Computed values

monoclinic WMo3S6Se2 [No. 6] was studied in r²SCAN+D3(BJ) (remark: doubtful), where its electron effective mass equals 0.70 m₀.
A 2D sheet of tungsten ditelluride (WTe2) was studied in DFT (PBEsol), where its electron effective mass equals 0.31 m₀.
HfO2 [Pca21] (+3% biaxial strain in the (001) plane, other dimensions held) was studied in SCAN, where its electron effective mass equals 1.83 m₀.
Within DFT (PBEsol), monoclinic zinc metasilicate (ZnSiO3) [No. 8] (+1% axial strain in the [001] direction) is found to have an electron effective mass of 0.31 m₀.
Within DFT (r2SCAN), monoclinic In2GaAlN4 [No. 6] (-1% axial strain in the [010] direction) is found to have an electron effective mass of 0.14 m₀.
2H-YCuO2 [No. 194] (under 3 GPa) was studied in DFT (PBEsol) (remark: doubtful), where its electron effective mass equals 0.72 m₀.
Within DFT (PBE), a 2D sheet of HfZrP2Br2 (remark: doubtful) is found to have an electron effective mass of 1.88 m₀.
rutile TiO2 [P42/mnm] was studied in DFT (r2SCAN) (remark: doubtful), where its electron effective mass equals 0.89 m₀. When TiO2 (anatase, I41/amd) is measured, the electron mass is 1 m_e (single crystal).
Within DFT (PBE), Li8PbO6 [R-3] is found to have an electron effective mass of 0.69 m₀.
Within rev-vdW-DF2, cubic zirconium tetraiodide (ZrI4) [No. 215] (under biaxial strain of -1% in the (001) plane) (remark: doubtful) is found to have an electron effective mass of 1.82 m₀.
monoclinic Al4PAsSb2 [No. 6] was studied in DFT (LDA), where its electron effective mass equals 0.29 m₀.
InAlN2 [R3m] was studied in mBJ, where its electron effective mass equals 0.22 m₀.
Within optB88-vdW, a 2D sheet of ZrSSe (biaxially strained in plane by +3%) is found to have an electron effective mass of 0.55 m₀.
Within DFT (PBE), zinc-blende Si0.5Sn0.5 (+1% axial strain in the [111] direction) is found to have an electron effective mass of 0.02 m₀.
Within DFT (PBEsol), Li6CdCl8 [Fm-3m] is found to have an electron effective mass of 0.47 m₀.
Within PBE+D3(BJ), Ga2AlPAs2 [Pm] (+1% biaxial strain in the (001) plane) is found to have an electron effective mass of 0.17 m₀.